First-principles data

Q: What does DFT (LDA) give for β-LiAl [Fd-3m]?
A: The cell volume per atom is 15 Å3/atom.

Task: estimate the PET-MAD-S 1.6 (machine-learned potential) result for ordered NiGe0.5Si0.5 [Pmc21, orthorhombic] ((001) biaxial strain, ε = +1.5%).
Answer: strain energy per atom 2.799 meV/atom and average of the two in-plane principal stresses (tension taken as positive) 2.334 GPa